DFT results

## O-precovered Ru(0001) (0.25 ML, hcp sites, 2×2), Ru atom (bonded to H and 5 C, and to O and 3 Ru of the surface) of intact adsorbed (benzene)(1,3-cyclohexadiene)ruthenium, surface concentration Γ = 0.99 nm⁻²
r2SCAN ΔSCF on r2SCAN+rVV10 geometries results
remark: its lab check passed, but had no case like this; partly dissociated, with a bond stretched by over 18%; at best metastable, as a reacted form is lower; less sure for a transition metal in a compound
Ru 3d5/2 binding energy (referenced to the Fermi level, calibrated to one measured line): 279.67 eV
Ru 3d5/2 CLS relative to the substrate component: -0.32 eV
Ru 3d5/2 CLS in the initial-state approximation, relative to the substrate peak: -0.68 eV
final-state (screening) contribution to the Ru 3d5/2 binding energy shift from the substrate line: 0.36 eV